DFT results

With ωB97X-D3(BJ), we obtain for the transition state of the gas-phase ligand exchange Nb(N(CH3)2)5 + BH3 → NbH(N(CH3)2)4 + BH2N(CH3)2 (step 2 of 2 on the singlet surface) a Nb–N separation for the bond that undergoes scission in the reaction of 3.43 angstrom, a Nb-N MBO (bond broken on reaction) of 0.04, a B–H separation for the bond that undergoes scission in the reaction of 1.74 angstrom, a B-H MBO (bond broken on reaction) of 0.22, a r(Nb–H) for the bond made in the reaction of 1.78 angstrom and a MBO(Nb–H) for the bond formed during the reaction of 0.75.
Calculations on the transition state of the gas-phase protolysis Nb((CH3)3CN)(N(CH3)2)3 + CH3OH → Nb((CH3)3CN)(N(CH3)2)2(CH3O) + HN(CH3)2 (singlet pathway) with ωB97X-D3(BJ) yield a length of the Nb-N bond being cleaved of 2.18 angstrom, a bond order (Mayer) of the Nb–N bond undergoing cleavage of 0.64, a length of the H-O bond being cleaved of 1.14 angstrom, a bond order (Mayer) of the H–O bond undergoing cleavage of 0.59, a bond-forming Nb···O distance of 2.40 angstrom and a Nb–O Mayer bond order (forming bond) of 0.34.